Simulation summary

r2SCAN+D3(BJ)+SOC predicts that potassium sodium palladium sulfide (KNaPdS2) in Cmc21, No. 36 (remark: doubtful) has a harmonic mean of the directional hole effective masses of 2.401 m_0.

DFT-PBEsol predicts that LaYO4 in Cm has a harmonic mean of the directional hole effective masses of 1.613 m_0, an isotropic shear modulus μ (Hill approximation) of 57.50 GPa, a modulus of elasticity (Hill average) of 152.0 GPa, a νH of 0.322 and a longitudinal sound velocity vl (polycrystalline) of 6.114 km/s.

TASK gives cesium rubidium sodium arsenide (Cs2RbNa15As6) in P31m, No. 157 a harmonic mean of the directional hole effective masses of 1.012 m_0 and a 50th-percentile optical transition energy of 4.776 eV.

DFT (LDA) gives rubidium sodium copper arsenide (RbNaCuAs) in Ama2, No. 40 a harmonic mean of the directional hole effective masses of 0.895 m_0.

DFT-PBEsol gives ordered MgMo0.75W0.25N2 in Imm2, No. 44 a harmonic mean of the directional hole effective masses of 0.400 m_0 and a mixing energy relative to MgMoN2 and MgWN2 in the P63/mmc structure of -1.592 meV atom⁻¹.

r2SCAN+rVV10 predicts that As2OS2 in C2/m (remark: doubtful) has a harmonic mean of the directional hole effective masses of 1.011 m_0.

DFT-PBEsol predicts that intermetallic Ba2MgBi2 in Cmc21, No. 36 has a harmonic mean of the directional hole effective masses of 0.188 m_0, an isotropic shear modulus μ (Hill approximation) of 15.70 GPa, a modulus of elasticity (Hill average) of 39.83 GPa, a νH of 0.268 and a longitudinal sound velocity vl (polycrystalline) of 2.848 km/s.

optB88-vdW predicts that a 2D form of ordered HfS1.5Se0.5 in Pm, No. 6 (1 ML) has a harmonic mean of the directional hole effective masses of 0.238 m_0.

DFT (LDA) gives lead scandium oxide (Pb3Sc4O9) in R-3m, No. 166 a harmonic mean of the directional hole effective masses of 1.711 m_0.

hybrid DFT (HSE06) predicts that NaTaN2 in I-42d (remark: doubtful) has a harmonic mean of the directional hole effective masses of 1.239 m_0.

DFT-PBEsol predicts that HfGeSi2O8 in Cmm2 has a harmonic mean of the directional hole effective masses of 1.706 m_0, an isotropic shear modulus μ (Hill approximation) of 143.9 GPa, a modulus of elasticity (Hill average) of 361.7 GPa, a νH of 0.257 and a longitudinal sound velocity vl (polycrystalline) of 8.270 km/s.

r2SCAN+rVV10 gives ordered WSe0.5Te1.5 in P21/m, No. 11 a harmonic mean of the directional hole effective masses of 1.374 m_0.

DFT-PBEsol gives CsClF in I4/mmm, No. 139 (remark: doubtful) a harmonic mean of the directional hole effective masses of 4.385 m_0.

DFT-PBEsol predicts that Tl2HfCl4I2 in C2/m, No. 12 has a harmonic mean of the directional hole effective masses of 0.627 m_0, an isotropic shear modulus μ (Hill approximation) of 5.21 GPa, a modulus of elasticity (Hill average) of 13.90 GPa, a maximum phonon frequency at Γ (simulation cell) of 314.6 cm^-1, a νH of 0.333 and a longitudinal sound velocity vl (polycrystalline) of 1.892 km/s.

DFT (r2SCAN) gives RbMgAgTe2 in I-4m2 (remark: doubtful) a harmonic mean of the directional hole effective masses of 0.904 m_0.

vdW-DF2 gives CaMg3B16 in Pm a harmonic mean of the directional hole effective masses of 0.381 m_0 and a mixing energy relative to MgB4 and CaB4 in the Pnma structure of 18.86 meV atom⁻¹.